crystal	case	method	remark	result
added K atom in a-W4N	relaxation started from the biggest holes in the network, averaged over sites	r²SCAN	this method missed its lab check; a learned potential made the glass; single hops understate the barrier to diffusion	barrier of the easiest single hop 3.41 eV; solution energy at the easiest hop's saddle (against bulk K) 7.67 eV
added Au atom in a-Ta40W35Si25	relaxation started from the biggest holes in the network, averaged over sites	PBEsol on r2SCAN geometries	the same calculation in r2SCAN missed its lab check; a learned potential made the glass; other atoms move most in some hops; the glass settled further at some sites; single hops understate the barrier to diffusion	barrier of the easiest single hop 1.18 eV; solution energy at the easiest hop's saddle (against bulk Au) 2.22 eV
added Nb atom in a-NbN	relaxation started from the biggest holes in the network, averaged over sites	RPBE on r2SCAN geometries	the same calculation in r2SCAN missed its lab check; a learned potential made the glass; the glass settled further at some sites; other atoms move most in some hops; single hops understate the barrier to diffusion	barrier of the easiest single hop 1.93 eV
added Ti atom in a-Ir45Ta55	relaxation started from the biggest holes in the network, averaged over sites	PBEsol on r2SCAN geometries	the same calculation in r2SCAN missed its lab check; a learned potential made the glass; single hops understate the barrier to diffusion	barrier of the easiest single hop 1.44 eV
added Au atom in a-Ru50Zr50	relaxation started from the biggest holes in the network, averaged over sites	PBEsol on r2SCAN geometries	the same calculation in r2SCAN missed its lab check; a learned potential made the glass; single hops understate the barrier to diffusion	barrier of the easiest single hop 1.02 eV
added K atom in a-W64B20N16	relaxation started from the biggest holes in the network, averaged over sites	r²SCAN	this method missed its lab check; a learned potential made the glass; single hops understate the barrier to diffusion	barrier of the easiest single hop 3.13 eV; solution energy at the easiest hop's saddle (against bulk K) 7.75 eV
added Be atom in a-Pd80Si20	relaxation started from the biggest holes in the network, averaged over sites	r²SCAN	this method missed its lab check; a learned potential made the glass; single hops understate the barrier to diffusion	barrier of the easiest single hop 0.64 eV
added Pd atom in a-Ta40W35Si25	relaxation started from the biggest holes in the network, averaged over sites	r²SCAN	this method missed its lab check; a learned potential made the glass; other atoms move most in some hops; the glass settled further at some sites; single hops understate the barrier to diffusion	barrier of the easiest single hop 1.37 eV; solution energy at the easiest hop's saddle (against bulk Pd) 1.54 eV
added Li atom in a-TaB2	relaxation started from the biggest holes in the network, averaged over sites	RPBE on r2SCAN geometries	the same calculation in r2SCAN missed its lab check; a learned potential made the glass; other atoms move most in some hops; the glass settled further at some sites; single hops understate the barrier to diffusion	barrier of the easiest single hop 2.23 eV; solution energy at the easiest hop's saddle (against bulk Li) 2.15 eV
added Hf atom in a-Ru50Zr50	relaxation started from the biggest holes in the network, averaged over sites	r²SCAN	this method missed its lab check; a learned potential made the glass; other atoms move most in some hops; single hops understate the barrier to diffusion	barrier of the easiest single hop 1.23 eV
added Be atom in a-Ta39Al14N47	relaxation started from the biggest holes in the network, averaged over sites	PBEsol on r2SCAN geometries	the same calculation in r2SCAN missed its lab check; a learned potential made the glass; single hops understate the barrier to diffusion	barrier of the easiest single hop 0.96 eV; solution energy at the easiest hop's saddle (against bulk Be) 1.20 eV